thortveitite (scandium disilicate) (space group C2/m), substitutional Cr on the Si site (Cr_Si), 1/8 substitution by HSE06 → unit-cell edge length a 6.458 Å, unit-cell edge length b 8.554 Å, length of lattice vector c 4.730 Å, average bond length at the dopant site (4 nearest neighbors) 1.761 Å, per-atom volume change ΔV/V0 0.923 %
SrSiO3 (space group Pm-3m), Ge substituting for Si, 1 in 8 by HSE06 → calculated largest eigenvalue gap in the neighborhood of the Fermi level 4.137 eV, calculated E_LUMO − E_HOMO 4.137 eV